Simulation summary

Hf4MnFe3 [P4/mmm] (at 4 GPa) was studied in DFT (r2SCAN), where its change in volume equals -2.201 %.

Within DFT (r2SCAN), Ga3BP4 [I-42m] (at 3 GPa) is found to have a change in volume of -2.723 %.

Ta2WMoN4 [P3m1] (at 8 GPa) was studied in DFT (r2SCAN), where its change in volume equals -2.105 %.

CoPd5 [R32] (at 6 GPa) was studied in DFT-PBEsol, where its change in volume equals -2.699 %.